{"compound": "orthorhombic RhBi3", "space_group": "Pnma, orthorhombic", "system": "(100) facet, Bi-terminated, with Bi, RhBi and Bi beneath", "method": "r²SCAN+rVV10", "surface energy [J/m2]": 0.56}
{"compound": "monoclinic Cd3Te2Se", "space_group": "Cc, monoclinic", "system": "erbium replacing cadmium, lattice site 4a (0 0.08 0), growth environment most favourable for its incorporation", "method": "r²SCAN+rVV10 with HSE06 band edges", "formation energy with Fermi level at valence band top (charge +1) [eV]": 0.29, "formation energy with Fermi level at valence band top (charge 0) [eV]": 1.75}
{"compound": "aluminium nitride (AlN)", "system": "silicon–hafnium complex (Si_Al–Hf_Al)", "method": "PBE0", "remark": "the host may rearrange around Hf_Al–Si_Al(-2)", "transition level above valence band (-1/-2) [eV]": 5.80}
{"compound": "BaCN2", "space_group": "R-3c", "system": "Ba vacancy", "method": "r²SCAN with HSE06 band edges", "remark": "further charges may be stable; By its imaginary polar vibration the perfect crystal would distort at 0 K, and these numbers are for the undistorted form", "unpaired electrons (charge -1)": 1, "unpaired electrons (charge -2)": 0.00}